Calculated properties

According to LC-ωPBE-D3(BJ)/SMD//B3LYP-D4, Ge-Si bond breaking by OH⁻(aq) in SiGe modeled as a GeH₂(SiH₃)-SiH₃ cluster (no explicit water beyond the model, etchant concentration 1 mol·L⁻¹, direct mechanism, no adduct formed) (remark: this method missed its lab check; the change with temperature is unreliable; with so few waters the barrier may be far off; ωB97M-V's barriers for Ge and SiGe are far above those from measured etch rates) has a log10 of the Eyring rate constant per bond (s⁻¹) at 80 °C and 1 M etchant of -0.7. At the r2SCAN level, an O atom (bonded to 3 In and 1 Zn; 2.51 Å from the defect) at interstitial H (charge -1; as H on metal; nearest metals In at 1.9 Å, In at 2.0 Å, Zn at 2.7 Å, Ga at 2.9 Å and In at 3.4 Å) in amorphous InGaZnO_x (In/Ga/Zn molar ratio 3/1/1) (remark: not checked against measurements; a learned potential made the glass; usually not the lowest form at this charge; without the cell's charged background, about 0.2 eV higher per unit of positive charge; with the core hole its sign may differ) shows an initial-state contribution to the O 1s binding energy shift from the average over O atoms in the defect-free film of -0.07 eV and an O 1s BE shift (initial state only, same atom, defective minus pristine) of -0.32 eV. At the PBEsol on HSE06 geometries level, a Sn–Pt defect pair (SnSi–PtSi) in diamond cubic Si (charge +1, spin 1/2, about Cs symmetry, nucleus: Sn with 3 Si at 2.55 to 2.56 Å and 1 Pt at 2.59 Å, part of the defect, 3.92 Å from the atom with the most spin) shows a Voronoi atomic spin population ρ of 0.014 electrons. At the r2SCAN level, a Zn atom (bonded to 4 O; 3.91 Å from the defect) at an O vacancy (charge 0; the missing O was bonded to 1 In and 2 Zn; nearest metals Zn at 1.9 Å, Zn at 2.0 Å, Ga at 2.7 Å, In at 2.7 Å and Zn at 3.5 Å) in amorphous In-Ga-Zn oxide (In:Ga:Zn = 1:1:2) (remark: not checked against measurements; a learned potential made the glass; with the core hole its sign may differ) shows an initial-state contribution to the Zn 1s binding energy shift from the average over Zn atoms in the defect-free film of 0.23 eV and a Zn 1s BE shift (initial state only, same atom, defective minus pristine) of 0.00 eV. At the r2SCAN level, a Ru dopant on an Os site (RuOs) in OsAl in Pm3̄m (remark: not checked against measurements) shows a heat of solution of ruthenium (references: bulk Ru and bulk Os) of -0.53 eV. According to r2SCAN, an Y dopant on a Si site (YSi) in TaSi₂ in P6₂22 (remark: not checked against measurements) has a heat of solution of yttrium (references: bulk Y and bulk Si) of 3.20 eV. According to r²SCAN + transition-state theory with a kT/h prefactor, a regular Si–O bond near the a-HfO₂/a-SiO₂ interface (model 2) (0.7 Å into the amorphous SiO2 from interface 1, total charge 0, reaction: Si-O + H2 → Si-H + H-O) (remark: one path at one site in one model; an end point may not be fully relaxed; may include a change elsewhere in the stack; not checked against measurements) has a log10(k_f/s⁻¹) with zero-point energy correction at 125 °C of -22.6, a log10(k_f/s⁻¹) with zero-point energy correction at 400 °C of -7.8, a log10(k_rev/s⁻¹) with zero-point energy correction at 125 °C of 6.3 and a log10(k_rev/s⁻¹) with zero-point energy correction at 400 °C of 9.3. According to PBEsol + harmonic transition-state theory on rescaled r²SCAN geometries and vibrations, I interstitial migration in NiAl in Pm3̄m (ground state I on an Al site with the Al atom pushed out, 1 bar each of HI and H₂, dilute limit, no compound formation) (remark: not checked against measurements; the lowest interstitial has a host atom off its site, which may take a high barrier to reach; the small cell strains the interstitial, raising its energy; the small cell strains the saddle, raising its energy; one saddle of the network is mostly a move of host atoms, with an assumed prefactor; reaching this path from the most stable site may cost more) has a log10 P (permeability in atoms/m/s, T = 100 °C) of -112.2, a log10 P (permeability in atoms/m/s, T = 400 °C) of -54.5 and a log10 P (permeability in atoms/m/s, T = 800 °C) of -27.8. At the r²SCAN+rVV10 level, wurtzite ZnO doped with Y (4.17% of cation sites), charge-compensated by cation vacancies (2.08% of cation sites) (cell and ions relaxed to zero stress, single Zn₄₅Y₂O₄₈ SQS cell) shows a mean net Bader charge of Zn of 1.29 e, a mean net Bader charge of Y of 2.19 e and a mean net Bader charge of O of -1.30 e. At the ωB97M-V/SMD//B3LYP-D4 level, NH₄⁺-assisted W–O cleavage by aqueous HF₂⁻ in the WO₂(OH)-OWO₂OH model of WO₃ (route starting with metal binding of the new group, in 1 M pre-associated etchant with 3 extra explicit solvent waters) (remark: this method missed its lab check; in ωB97M-V/SMD it lies below a neighboring minimum, so is no barrier from that side; includes the metal's uptake of water; the metal may hold too few waters; forms with a further bridge, which can be much lower, were left out) shows a ΔG‡(TS1) vs. separated reactants (W–F formation + H transfer, 25 °C) of -38.6 kJ/mol. According to r²SCAN+rVV10, the reaction Hf-O + H2 → Hf-H + H-O of one molecule with one Hf-O bond in amorphous La2Hf2O7 (at one 1.98 Å bond picked for a low transition state, with the attacked Hf bonded to 6 O, and the leaving O to 1 Hf and 2 La at angles of 106° and 128° to the bond, in the product) (remark: a learned potential made the glass; other bonds change too; the attacked bond doesn't fully break) has a Hf–O distance for the scissile bond (attacked to departing atom) of 2.23 Å, a distance from the molecule-derived attacking H to the attacked Hf site of 2.02 Å, a H(attacking)–H(transferred) distance of 1.94 Å and a separation between the departing oxygen and the hydrogen being transferred of 0.97 Å. At the optB88-vdW//rev-vdW-DF2 level, the reaction of Mo(C₆H₆)₂ gas with 24 H₂O gas to form solid molybdenum, 12 CO₂(g) and 30 H₂(g) (remark: this method missed its lab check, putting depositions too far uphill) shows a ΔE_el for the reaction of 8.33 eV, a reaction free energy at 200 °C with each gas at 1 bar of -5.50 eV, a reaction free energy at 300 °C with each gas at 1 bar of -7.30 eV and a reaction free energy at 400 °C with each gas at 1 bar of -9.19 eV. At the HSE06 ΔSCF on r²SCAN+rVV10 geometries level, a Hf atom (in C10H10ClHf; bonded to Cl and 10 C, and to O of the surface) of reacted HfCp2Cl2 (split into C10H10ClHf (on O) and Cl (on Zr)) on hydroxylated m-ZrO₂(1̄11) at a bridging OH coverage of 4.5 nm⁻² (adsorbed at an areal density of 0.75/nm²) (remark: not checked against measurements; other products may be lower; less sure for a transition metal in a compound) shows a core-level Hf 4f7/2 binding-energy shift (relative to Hf bonded to 2 Cl and 10 C in gaseous HfCp2Cl2) of -0.61 eV. At the ωB97X-D3(BJ) level, the reactant complex of the gas-phase protolysis MoCp2Cl2 + N2H4 → Mo(NH2NH)Cp2Cl + HCl (in the singlet electronic state) shows an entropy change from the isolated reactants at 298 K and 1 bar of -157.5 J/(mol K) and a sum of Hirshfeld atomic charges Σq over the fragment from reactant 1 of -0.01 e. At the HISS level, a Sb dopant on an In site (SbIn) in zinc-blende InP (overall spin moment 1 μB when the defect charge is +1, 0 μB when it is 0) (remark: such values missed their lab check) shows an E(q = +1, R_eq of q = 0) − E(q = +1, R_eq of q = +1) of 0.21 eV, a dimensionless Huang–Rhys coupling constant S for the defect relaxing in charge state +1 from its charge 0 geometry of 9.1, an accepting-mode phonon energy ħΩ for charge state +1, along the +1/0 configuration coordinate of 21 meV, an E(q = 0, R_eq of q = +1) − E(q = 0, R_eq of q = 0) of 0.21 eV, a dimensionless Huang–Rhys coupling constant S for the defect relaxing in charge state 0 from its charge +1 geometry of 9.2 and an accepting-mode phonon energy ħΩ for charge state 0, along the +1/0 configuration coordinate of 21 meV. At the r²SCAN with a full core hole level, an O atom (of a hydroxyl; neighbours Zn at 2.06 Å (which has 4 O), Zn at 2.07 Å (4 O), Zn at 2.09 Å (4 O); H at 0.970 Å; 0.97 Å from the defect) at interstitial H (charge +1; as a hydroxyl; nearest metals Zn at 2.4 Å, Zn at 2.5 Å, Zn at 2.5 Å, Zn at 2.6 Å and Zn at 2.7 Å) in non-crystalline In-Zn oxide of metal composition In:Zn = 1:5 (convolved with a 1 eV broadening function, energies calibrated on the observed peak of ZnO) (remark: such values missed their lab check; a learned potential made the glass; includes a lasting rearrangement of the glass) shows a rising-edge energy at 0.25 Mb in the O K-edge absorption spectrum of 533.19 eV, an intensity-weighted mean energy of the O K-edge absorption (528–548 eV) of 539.18 eV, an O K-edge XAS peak position (1st of 2 peaks) of 536.3 eV and an O K-edge XAS peak position (peak 2 of 2) of 542.9 eV. According to G0W0@ωB97X-D3(BJ)//ωB97X-D3(BJ), gaseous AlCl(SMe) (name: chloro(methanethiolato)aluminium) (remark: not checked against measurements) has a binding energy of occupied level 13, counted from the highest, with levels of like energy grouped of 24.2 eV and a binding energy of occupied level 14, counted from the highest, with levels of like energy grouped of 24.9 eV. According to LC-ωPBE-D3(BJ)/SMD//B3LYP-D4, NH₂OH + GeH₃(GeH₃) → GeH₂(GeH₃)(ONH₂) + H₂ (in water) (1 M undissociated species in pure water, implicit solvent only) (remark: checked against only a few measurements) has a ΔG at 25 °C of 15.4 kJ/mol. According to r²SCAN on HSE06 geometries, a S dopant on an O site (SO) in HfZrO₄ in Pc (polar orthorhombic phase, Hf and Zr in alternate (001) planes, charge +3, spin 1/2, on the O site with 2 Hf and 1 Zr at a mean 2.11 Å, about C1 symmetry, nucleus: Hf with 6 O at 1.97 to 2.31 Å and 1 S at 2.51 Å, 2.51 Å from the atom with the most spin) (remark: this charge is never the stable one) has a Voronoi atomic spin population ρ of 0.091 electrons. According to r2SCAN, Be_i in amorphous Ni₆₀Nb₄₀ (largest-void insertion with ionic relaxation, mean of the per-site values) (remark: not checked against measurements; a learned potential made the glass) has a solution energy relative to bulk Be of -0.37 eV. According to ωB97M-V/C-PCM//B3LYP-D4, aqueous-phase scission of the scandium–nitrogen bond in ScCl₂(H₂O)-NHSc(OH)₂(H₂O) (a molecular model for ScN) by H₃PO₄ (explicit solvation by 3 further H2O, 1 mol dm⁻³ etchant, mechanism in which the metal first coordinates the new ligand) (remark: this method missed its lab check; no saddle was found, so a constrained structure stands in for it; includes the metal's uptake of water; the metal may hold too few waters; forms with a further bridge, which can be much lower, were left out) has a ΔG of TS2 vs. separated reactants (Sc–N cleavage, 25 °C) of -112.7 kJ/mol. At the PBE0-D3(BJ)//ωB97X-D3(BJ) level, the gas-phase ligand-exchange reaction TaH₂Br₃ + SiH₄ → TaH₃Br₂ + SiH₃Br (remark: not checked against measurements; the saddle lies below the separated products) shows a H(TS) − H(separated reactants) at 298 K on the singlet (S = 0) surface of 69.3 kJ/mol. According to HSE06 on r²SCAN geometries, an O atom (bonded to 2 In and 1 Ga; 3.08 Å from the defect) at an O vacancy (charge +2; the missing O was bonded to 2 In and 1 Ga; nearest metals Ga at 2.4 Å, In at 2.4 Å, In at 2.4 Å, Zn at 3.0 Å and In at 3.6 Å) in amorphous InGaZnO_x (In/Ga/Zn molar ratio 1/2/1) (remark: such values missed their lab check; a learned potential made the glass) has a ¹⁷O quadrupolar coupling constant C_Q of 6.88 MHz. At the RPBE//r²SCAN+rVV10 level, the reaction O-Hf(NMe2)3* + OH → O-Hf(NMe2)2(OH)* + NMe2 (ligand's substitution by a radical; following O-H* + Hf(NMe2)4 → O-Hf(NMe2)3* + HNMe2; the grafted Hf is bonded to two O of the surface) on hydroxylated monoclinic HfO2(-111), with 2.3 terminal OH and 2.3 bridging OH per nm² (1.31 nm² cell) (remark: not checked against measurements) shows a reaction energy from separated reactants to separated products of -2.57 eV. At the PBEsol on HSE06 geometries level, Se on As's site next to a vacancy of Ga in zinc-blende GaAs in F-43m (charge -1, spin 1/2, about Cs symmetry, nucleus: As with 4 Ga at 2.45 to 2.47 Å, 4.15 Å from the atom with the most spin, mean of 2 alike) (remark: probably depends on the cell's size; rough, as it's sensitive to the k-mesh) shows a ⁷⁵As nuclear quadrupole coupling constant of -5.37 MHz. According to LC-ωPBE-D3(BJ)/SMD//B3LYP-D4, the aqueous cleavage of the Si-Ge bond of SiF3-Ge(SiH3)3 (a cluster model of SiGe) by HF2⁻ (3 further explicit waters, etchant at 1 mol/L, associative path) (remark: this method missed its lab check; the vibrations don't confirm a saddle) has a ΔG of TS1 for Si-F bond formation at 25 °C with respect to the separate reactants of 28.2 kJ/mol. At the rev-vdW-DF2 level, SiH2I2 adsorbed on Si-terminated NiSi2(111) precovered with 7.8 CO per nm² (1.15 nm² cell) (remark: the surface itself rearranges; the layer rearranges into a lower form than its reference; the layer has a lower arrangement that the search missed; the layer is metastable) shows a net charge of the adsorbed species by Bader analysis of 0.07 e, an adsorption-induced work function change of -0.16 eV and a highest unscaled harmonic adsorbate frequency ω_max of 2188 cm^-1. According to r²SCAN ΔSCF on r²SCAN+rVV10 geometries, a surface Co atom (bonded to 9 Co, and to Al of the adsorbate; level with the adsorbate-free surface's top heavy atom) beside intact adsorbed AlMe2Cl on bare Co(0001) (coverage 1.19 per nm²) (remark: its lab check passed, but had no case like this; partly dissociated, with a bond stretched by over 18%; its calibration, in a metal, may not carry over; at best metastable, as a reacted form is lower; about the mean of a spin-split line) has a Co 2p3/2 core-level binding energy (CLBE, Fermi-level reference, aligned to one measured peak) of 778.38 eV. At the PBE0-D3(BJ)//ωB97X-D3(BJ) level, the gas-phase dissociative ionization e⁻ + ScH(iPr)2 → ScH(iPr)⁺ + iPr + 2 e⁻ (remark: not checked against measurements) shows a thermodynamic threshold (T = 0 K) of 8.21 eV. At the r2SCAN level, a C–C defect pair (CSi–CSi) in beta-Si₃N₄ in P6₃/m (total spin moment of 0 μB in the -2 charge state and 1 μB in the -3 charge state, with a metastable structure in the -2 charge state) (remark: it has rearranged away from the named sites; one charge is never the lowest (negative U); one vibration describes it poorly; such values missed their lab check) shows a dimensionless Huang–Rhys coupling constant S for the defect relaxing in charge state -2 from its charge -3 geometry of 20, an accepting-mode phonon energy ħΩ for charge state -2, along the -2/-3 configuration coordinate of 57 meV, a dimensionless Huang–Rhys coupling constant S for the defect relaxing in charge state -3 from its charge -2 geometry of 39, an accepting-mode phonon energy ħΩ for charge state -3, along the -2/-3 configuration coordinate of 57 meV and a FWHM at 0 K of the luminescence from hole capture by a centre of charge -3 of 0.42 eV. At the DD-PBE0 on HSE06 geometries level, a Ca–C defect pair (CaAl–CO) in α-Al₂O₃ (charge 0, spin 1/2, about C1 symmetry, nucleus: Ca with 5 O at 2.10 to 2.48 Å and 1 C at 2.31 Å, part of the defect, 2.31 Å from the atom with the most spin) (remark: this charge is never the stable one; the isotropic part lacks core polarization) shows an isotropic ⁴³Ca hyperfine coupling a of 3.10 MHz and an anisotropic ⁴³Ca hyperfine constant b (A∥ = a + 2b) of -0.88 MHz. According to r2SCAN, a Ga atom (bonded to 4 O; 3.36 Å from the defect) at an O vacancy holding one H (charge -1; as H on metal; the missing O was bonded to 1 In, 1 Ga and 1 Zn; nearest metals Zn at 1.7 Å, In at 2.0 Å, Ga at 2.6 Å, Ga at 3.4 Å and Ga at 3.6 Å) in a-InGaZnO₄ obtained at a quenching rate of 3 K ps⁻¹ (remark: not checked against measurements; a learned potential made the glass; metals trap two of the electrons, and in HSE06 such forms are almost never as stable as charge +1; without the cell's charged background, about 0.2 eV higher per unit of positive charge; with the core hole its sign may differ) has an initial-state contribution to the Ga 1s binding energy shift from the average over Ga atoms in the defect-free film of 0.02 eV and a Ga 1s BE shift (initial state only, same atom, defective minus pristine) of 0.06 eV.